Calculated properties

Crystal & Case & Method & Remark & Net Ir growth per cycle (400 °C) [atoms/nm²] \\
\hline
thermal ALD of Ir on Ir(111) using sequential pulses of Ir(C2H4)2(acac), O2 and NH3 & doses: 10 Pa for 2 s then 100 Pa for 10 s then 100 Pa for 10 s, with 5 s purges, acac: acetylacetonate & a mean-field microkinetic model on optB88-vdW//rev-vdW-DF2 (worse than guessing on published processes) & this model missed its lab check; the model has no sink for the precursor's carbon, so any that stays limits growth; unlimited, CVD-like growth from an endless supply of gas, with solid C favoured; the outcome rests on a by-product's vapour pressure, which is very unsure & 1.9 \\